Calculated properties

| Formula | Symmetry | System | Functional | Remark | Energy relative to the I-42m order [meV/atom] |
|---|---|---|---|---|---|
| LaBiAl2O6 | P42/mcm | - | HSEsol | doubtful: it includes the strain energy of another functional's geometry | 3.535 |
| Hf3ZrO8 | Pmm2 | - | DFT-PBE | - | -0.076 |
| monoclinic In4As3Sb | Pc, No. 7 | - | DFT (r2SCAN) | doubtful: it includes the strain energy of another functional's geometry | 1.230 |
| tetragonal Ti2PbSrO6 | P4/mmm, No. 123 | ordered P4/mmm structure with 33% unlike-atom pairs | WC | doubtful: it includes the strain energy of another functional's geometry | -0.417 |
| Al4PAs3 | Pmm2 | - | MACE-MPA-0 (machine-learned potential) | - | 3.251 |
| tetragonal InTl2SbS4 | P-42m, No. 111 | - | DFT (r2SCAN) | doubtful: it includes the strain energy of another functional's geometry | 0.537 |